Calculated properties

Task: estimate the PBEsol result for a neutral Ir vacancy (site 2 of 2) in MnIr3 (space group No. 139) (32-atom cell).
Answer: D(E) averaged from about 0.4 eV below to about 0.4 eV above EF 0.923 states/eV per atom, net μ_spin per cell 0.000 μ_B and highest spin moment of any atom 2.693 μ_B

Q: What does rVV10 give for Au substituting for Ta in 2H-TaSe2 (space group P63/mmc) (1 in 8) (remark: doubtful: the cells may differ in a second way, such as a distortion that only some of them made, so their differences needn't come from the stated change)?
A: The D(E) averaged from about 0.4 eV below to about 0.4 eV above EF is 0.511 states/eV per atom.

Q: What does AM05 give for cubic Laves phase TiCo2?
A: The D(E) averaged from about 0.4 eV below to about 0.4 eV above EF is 1.404 states/eV per atom.

Task: estimate the SOGGA11 result for Pb at the In position (site 1 of 3) in Rh4NiIn5 (space group No. 123) (1 in 20).
Answer: D(E) averaged from about 0.4 eV below to about 0.4 eV above EF 0.460 states/eV per atom

Q: What does r²SCAN+SOC give for Pd2CuAl4 (space group No. 123)?
A: The D(E) averaged from about 0.4 eV below to about 0.4 eV above EF is 0.288 states/eV per atom.

Task: estimate the LDA result for Pt at the Rh position (site 2 of 3) in La2Rh4AgAs3 (space group No. 21) (1 in 12).
Answer: D(E) averaged from about 0.4 eV below to about 0.4 eV above EF 0.611 states/eV per atom

Q: What does SCAN+rVV10 give for SrPdP (space group No. 187) (remark: doubtful)?
A: The D(E) averaged from about 0.4 eV below to about 0.4 eV above EF is 0.423 states/eV per atom.

Q: What does r²SCAN+SOC give for BaMgZn2Al2 (space group No. 164)?
A: The D(E) averaged from about 0.4 eV below to about 0.4 eV above EF is 0.435 states/eV per atom.

Q: What does PBEsol give for W substituting for Hf in Hf3VC4 (space group Pm-3m) (1 in 12)?
A: The D(E) averaged from about 0.4 eV below to about 0.4 eV above EF is 0.350 states/eV per atom.

Q: What does LDA give for a neutral Rh vacancy in Sc2RhZn (space group Fm-3m) (32-atom cell)?
A: The D(E) averaged from about 0.4 eV below to about 0.4 eV above EF is 0.670 states/eV per atom.

Task: estimate the HSE03 result for a neutral Co vacancy (4-fold site) in Co9B2Si4 (space group No. 121) (30-atom cell).
Answer: D(E) averaged from about 0.4 eV below to about 0.4 eV above EF 0.241 states/eV per atom, spin polarisation near the Fermi level -10.45 %, net μ_spin per cell 16.72 μ_B and highest spin moment of any atom 1.470 μ_B

Task: estimate the r2SCAN result for Y6AsSb5 (space group No. 12).
Answer: D(E) averaged from about 0.4 eV below to about 0.4 eV above EF 0.120 states/eV per atom

Q: What does rMS-RPBEl give for LaNi4Cu (space group No. 216)?
A: The D(E) averaged from about 0.4 eV below to about 0.4 eV above EF is 0.950 states/eV per atom.

Q: What does r2SCAN give for a neutral Al vacancy in Zr3Co2PdAl3 (space group No. 157) (27-atom cell)?
A: The D(E) averaged from about 0.4 eV below to about 0.4 eV above EF is 0.612 states/eV per atom.

Q: What does HISS give for a neutral Y vacancy in Y2Ir4CuP3 (space group No. 115) (40-atom cell)?
A: The D(E) averaged from about 0.4 eV below to about 0.4 eV above EF is 0.210 states/eV per atom.

Task: estimate the r²SCAN+D3(BJ) result for B substituting for C in Ti4SiC2S (space group P-6m2) (1 in 8).
Answer: D(E) averaged from about 0.4 eV below to about 0.4 eV above EF 0.336 states/eV per atom

Task: estimate the vdW-DF2 result for MgAu14Cu (space group No. 123).
Answer: D(E) averaged from about 0.4 eV below to about 0.4 eV above EF 0.292 states/eV per atom

Task: estimate the OFR2 result for La2Au4GaSi3 (space group No. 21).
Answer: D(E) averaged from about 0.4 eV below to about 0.4 eV above EF 0.364 states/eV per atom

Q: What does r2SCAN give for Ti3Ru2Sn3 (space group No. 189)?
A: The D(E) averaged from about 0.4 eV below to about 0.4 eV above EF is 0.520 states/eV per atom.

Q: What does HSE06 give for La2Pd3AuP4 (space group No. 21)?
A: The D(E) averaged from about 0.4 eV below to about 0.4 eV above EF is 0.261 states/eV per atom.

Q: What does rev-vdW-DF2 give for Pd at the Au position in BaAuSn3 (space group No. 107) (1 in 5)?
A: The D(E) averaged from about 0.4 eV below to about 0.4 eV above EF is 0.316 states/eV per atom.

Q: What does HSE06 give for MgZrRhZn (space group F-43m)?
A: The D(E) averaged from about 0.4 eV below to about 0.4 eV above EF is 0.515 states/eV per atom.

Task: estimate the PBEsol result for Pb at the Ge position (site 1 of 2) in La8Ge5Te (space group No. 82) (1 in 10).
Answer: D(E) averaged from about 0.4 eV below to about 0.4 eV above EF 0.717 states/eV per atom

Q: What does r²SCAN+SOC give for a neutral Ir vacancy in LaIr2GeSi (space group I4mm) (25-atom cell)?
A: The D(E) averaged from about 0.4 eV below to about 0.4 eV above EF is 0.393 states/eV per atom.